Calculated properties

[DFT-r2SCAN] amorphous In-Ga oxide (In:Ga = 1:1), O atom (bonded to 2 In and 1 Ga; 3.28 Å from the defect) at interstitial H (charge -1; as H on metal; nearest metals In at 1.8 Å, Ga at 2.7 Å, In at 2.8 Å, Ga at 2.9 Å and Ga at 3.1 Å) (remark: such values missed their lab check; a learned potential made the glass; usually not the lowest form at this charge): ¹⁷O quadrupolar coupling constant C_Q = 5.71 MHz, asymmetry parameter η of the electric field gradient tensor = 0.28